Calculated properties

Calculations on a neutral B vacancy (10-fold site) in Mn6B2Si (space group Immm) (36-atom cell) with DFT (r2SCAN) yield a density of states within about 0.4 eV of the Fermi level of 0.686 states/eV per atom, a spin polarisation near the Fermi level of 15.84 %, a net spin moment of the cell of 41.33 μB and a largest spin moment on one atom of 2.100 μB.

Calculations on MnFe intermetallic (space group No. 166) with rSCAN yield a net moment of 2.3 μB/atom.

With DFT (LDA), we obtain for the (110) facet of Ta$_{2}$Ir$_{2}$AlSb (tantalum iridium aluminum antimonide) (space group No. 122) (8.6 Å film) (remark: doubtful: it includes the strain energy of another functional's geometry) a surface energy of 2.4 J/m2.

With DFT (r2SCAN), we obtain for the (100) facet of ScMnPt$_{2}$ intermetallic (space group No. 139) (8.2 Å film) a mean distance to the nearest neighbour of 2.722 Å, a distance between the film's outermost nuclei of 6.808 Å and a shortest distance between two atoms of 2.654 Å.

With HSEsol, we obtain for a CuSbTe(110) slab (space group No. 62) (8.2 Å film) a theoretical smallest direct gap of 1.228 eV.

With DFT-PBEsol, we obtain for the (10$\bar{1}$1) facet of TiCo$_{6}$Sn$_{6}$ intermetallic (space group No. 191) (12.0 Å film) a density of states within about 0.2 eV of the Fermi level of 1.009 states/eV per atom, a spin polarisation near the Fermi level of -17.14 % and a largest spin moment on one atom of 1.042 μB.

With DFT-PBEsol, we obtain for the (110) surface of Cd2SPo (space group I-42d) (6.7 Å film) a surface energy of 0.3 J/m2.

With hybrid DFT (HSE06), we obtain for La$_{3}$Co$_{2}$Si$_{2}$N$_{3}$ (space group No. 139) a density of states within about 0.2 eV of the Fermi level of 0.222 states/eV per atom.

Calculations on Ba$_{6}$ZnHg$_{2}$In$_{3}$ intermetallic (space group No. 71) with DFT (r2SCAN) yield a volume of 37 Å³/atom.

With EAM (force field), we obtain for the (100) facet of W$_{5}$Ag$_{3}$ intermetallic (space group No. 71) (8.3 Å film) a surface energy of 2.2 J/m2.

Calculations on a neutral magnesium antisite on the cadmium site (site 1 of 3) in MgCd$_{5}$Te$_{6}$ (magnesium cadmium telluride) (space group No. 115) (24-atom cell) with DD-r2SCANH yield a theoretical widest gap near the Fermi level of 2.224 eV and a theoretical gap between filled and empty levels of 2.224 eV.

Calculations on LaTaN$_{2}$O (space group No. 26) with MACE-MPA-0 (machine-learned potential) yield a bulk modulus of 171 GPa.